compound; system; method; remark; result
the reaction MoO(OH)I2* → MoO2I2* + H* on Mo(111); -; harmonic transition-state theory on optB88-vdW//rev-vdW-DF2; the same calculation in rev-vdW-DF2 missed its lab check on barriers; "log10 k_f(200 °C) in s⁻¹ 1.1; log10 k_f(300 °C) in s⁻¹ 3.2; log10 k_f(400 °C) in s⁻¹ 4.6"
the aqueous cleavage of the Si-N bond of SiF3-N(SiH3)2 (a cluster model of silicon nitride) by water; 2 further explicit waters, in pure water, an alternative to the lowest path found, associative path; DLPNO-CCSD(T)/CBS//B3LYP-D4 plus ωB97M-V/SMD solvation; "this method missed its lab check; ωB97M-V's Si-N barriers are far below those from measured etch rates"; ΔG‡(25 °C, largest rise from reactants or any earlier minimum) 55.3 kJ/mol
slab model of the tetragonal HfO2 (110) surface (P42/nmc, free-standing, 6 cation layers); indexed on a 3.6 × 3.6 × 5.2 Å cell, with 1 × (O replaced by NH) on each face per 26 Å² cell; one-shot HSE06 on r2SCAN+rVV10 orbitals and geometries; "not checked against measurements; the film left that phase as it relaxed, and what it became depends on the search; the bare film was held to its symmetry"; reaction energy relative to the bare film per O replaced by NH, with NH3 consumed and H2O released (negative if favorable) -0.319 eV
amorphous indium gallium zinc oxide with an atomic ratio of In:Ga:Zn = 2:3:1; "O atom (of a hydroxyl; neighbours Ga at 1.89 Å (which has 5 O), In at 2.10 Å (6 O), Zn at 2.27 Å (5 O); H at 0.990 Å; 0.99 Å from the defect) at interstitial H (charge +1; as a hydroxyl; nearest metals Ga at 2.4 Å, Ga at 2.5 Å, Ga at 2.6 Å, In at 2.8 Å and Zn at 2.8 Å)"; HSE06 ΔSCF on r2SCAN geometries; "a learned potential made the glass; without the cell's charged background, about 0.2 eV higher per unit of positive charge"; core-electron binding energy shift ΔCEBE of O 1s from the O mean in the defect-free film 1.22 eV